Computed values

According to r2SCAN+rVV10, the reaction MoOCl4* + H2 → MoHOCl3* + HCl on amorphous MoO3 with 4.1 OH per nm² (a model of molybdenum's native oxide), carrying the product of O-H* + MoCl5 → O-MoCl4* + HCl (with that O pulled off the surface) (in-plane cell area 1.46 nm²) (remark: not checked against measurements; an approximate top, which may be no true saddle; one patch of a glass that a learned potential made; the precursor's own reaction is doubtful) has a ΔETS (vs. separated reactants) of 1.24 eV.